{"formula": "Cu₄Ge₂Se₃S₃", "sg": "Pm, no. 6", "xc": "LDA", "remark": "doubtful: it includes the strain energy of another functional's geometry", "energy relative to the Pmm2 order with 56% unlike pairs [meV/atom]": 126.6}